We ran HSE06 with spin–orbit coupling on holes in CsK2PdF5 (P4/mbm) (remark: The holes are so heavy that they may hop rather than move in bands, which the calculation assumes) and found that its Seebeck coefficient at 900 K (doping 1e+18 per cm³) is 862 μV/K, its Seebeck coefficient at 900 K (doping 1e+19 per cm³) is 664 μV/K, its Seebeck coefficient at 900 K (doping 1e+20 per cm³) is 466 μV/K and its Seebeck coefficient at 900 K (doping 1e+21 per cm³) is 266 μV/K.

We ran r2SCAN with spin–orbit coupling on holes in C2H3KS3 (P21/c) (remark: The holes are so heavy that they may hop rather than move in bands, which the calculation assumes) and found that its Seebeck coefficient at 900 K (doping 1e+18 per cm³) is 797 μV/K, its Seebeck coefficient at 900 K (doping 1e+19 per cm³) is 599 μV/K, its Seebeck coefficient at 900 K (doping 1e+20 per cm³) is 400 μV/K and its Seebeck coefficient at 900 K (doping 1e+21 per cm³) is 199 μV/K.

We ran r2SCAN with spin–orbit coupling on hole transport in PbTe₂ (Pa-3) (remark: The undoped crystal's own electrons and holes change the coefficient by 10 μV/K or more up to 10¹⁹ per cm³ at 300 K, up to 10¹⁹ at 600 K and up to 10²⁰ at 900 K, and the second set's often at heavier doping and lower temperature too. Those values hang on the gap, and on giving electrons and holes the same relaxation time. r2SCAN can close a real gap. HSE06 gives these bands no gap) and found that its Seebeck coefficient at 900 K (doping 1e+18 per cm³) is 56 μV/K, its Seebeck coefficient at 900 K (doping 1e+19 per cm³) is 65 μV/K and its Seebeck coefficient at 900 K (doping 1e+20 per cm³) is 104 μV/K.

When n-type carriers in TlHCO₂ (Pnna) is calculated with r2SCAN with spin–orbit coupling, the Seebeck coefficient at 900 K (doping 1e+18 per cm³) is -693 μV/K, the Seebeck coefficient at 900 K (doping 1e+19 per cm³) is -496 μV/K, the Seebeck coefficient at 900 K (doping 1e+20 per cm³) is -303 μV/K and the Seebeck coefficient at 900 K (doping 1e+21 per cm³) is -137 μV/K.

When hole transport in ordered Cd₀.₂₅Zn₀.₇₅Se (Amm2) is calculated with HSE06 with spin–orbit coupling, the Seebeck coefficient at 900 K (doping 1e+18 per cm³) is 663 μV/K, the Seebeck coefficient at 900 K (doping 1e+19 per cm³) is 466 μV/K, the Seebeck coefficient at 900 K (doping 1e+20 per cm³) is 275 μV/K and the Seebeck coefficient at 900 K (doping 1e+21 per cm³) is 120 μV/K.

We ran HSE06 with spin–orbit coupling on n-type carriers in CaAs (P-62m) and found that its Seebeck coefficient at 900 K (doping 1e+18 per cm³) is -211 μV/K, its Seebeck coefficient at 900 K (doping 1e+19 per cm³) is -274 μV/K, its Seebeck coefficient at 900 K (doping 1e+20 per cm³) is -232 μV/K and its Seebeck coefficient at 900 K (doping 1e+21 per cm³) is -94 μV/K.

We ran r2SCAN with spin–orbit coupling on electrons in Sr2CaMoO6 (Pmmn) and found that its Seebeck coefficient at 900 K (doping 1e+18 per cm³) is -774 μV/K, its Seebeck coefficient at 900 K (doping 1e+19 per cm³) is -576 μV/K, its Seebeck coefficient at 900 K (doping 1e+20 per cm³) is -378 μV/K and its Seebeck coefficient at 900 K (doping 1e+21 per cm³) is -189 μV/K.

When hole transport in ordered Sr₀.₂₅Ca₀.₇₅SnO₃ (Pm) is calculated with r2SCAN with spin–orbit coupling, the Seebeck coefficient at 900 K (doping 1e+18 per cm³) is 836 μV/K, the Seebeck coefficient at 900 K (doping 1e+19 per cm³) is 638 μV/K, the Seebeck coefficient at 900 K (doping 1e+20 per cm³) is 440 μV/K and the Seebeck coefficient at 900 K (doping 1e+21 per cm³) is 246 μV/K.